Calculations on a gain peak (mostly the rock of CH3 bonded to N) in the infrared difference spectrum (after less before, reacting groups only, field normal to the surface, 20 cm-1 line width) of the step Hf-O-H* + Hf(NMe2)4 → Hf-O-Hf(NMe2)3* + HNMe2 (earlier: HfCl4 binds at O-H and loses Cl as HCl, then H2O replaces the grafted group's Cl with OH, releasing HCl (three times)) on α-cristobalite SiO2(101) with 4.9 single silanols per nm² (1.6 nm² cell) with r2SCAN+rVV10 (remark: such values missed their lab check in r2SCAN+rVV10; the product may have lower forms) yield a harmonic normal-mode frequency of 1281 cm^-1.
With r2SCAN+rVV10, we obtain for the band of the O-H stretch of OH bonded to Mo (one mode per cell) at the reacting site after the step O-MoO2Cl* + H2O → O-MoO2(OH)* + HCl (earlier: MoO2Cl2 binds at O-H and loses Cl as HCl) on HfO2(-111) (monoclinic, hydroxylated, terminal OH 2.3/nm², bridging OH 2.3/nm²) (1.3 nm² cell) (remark: such values missed their lab check in r2SCAN+rVV10; the product may have lower forms) a harmonic normal-mode frequency of 3806 cm^-1, an anharmonic vibrational frequency in the Morse approximation of 3620 cm^-1 and an ω_harm (D in place of H) of 2771 cm^-1.
Calculations on the band of the wag of GeH2 bonded to Ge and Si (mixed with the twist of GeH2 bonded to Ge and Si; bend of SiH bonded to three Si; one mode per cell) at the reacting site after the step Ge2H6(g) → Ge2H5* + H* (at the two atoms of one dimer (bare Si and bare Si)) on Si(001)-(2×1):H surface (termination intact outside the sites involved) (2.4 nm² cell) with DFT (PBEsol) (remark: the product may have lower forms) yield a harmonic normal-mode frequency of 585 cm^-1.
With r2SCAN+rVV10, we obtain for the band of the N-H stretch of hydrogen-bonded NH2 bonded to Si (the higher in wavenumber of 2 such; one mode per cell) at the reacting site before the step N-Hf(NH2)(NMe2)2* + NH3 → N-Hf(NH2)2(NMe2)* + HNMe2 (earlier: Hf(NMe2)4 binds at N-H and loses NMe2 as HNMe2, then NH3 replaces the grafted group's NMe2 with NH2, releasing HNMe2) on β-phase Si3N4 (0001) surface with areal densities of 6.0 NH2/nm² and 6.0 NH/nm² (1.5 nm² cell) (remark: such values missed their lab check in r2SCAN+rVV10) a harmonic normal-mode frequency of 3553 cm^-1 and an ω_harm (D in place of H) of 2607 cm^-1.
With r2SCAN+rVV10, we obtain for the band of the scissor of CH2 bonded to C and Zn (one mode per cell) at the reacting site after the step ZnEt2 → ZnEt* + Et* on (2×2)-O/Ru(0001), 0.25 ML in hcp hollow sites (1.0 nm² cell) (remark: such values missed their lab check in r2SCAN+rVV10; the product may have lower forms) a harmonic normal-mode frequency of 1438 cm^-1.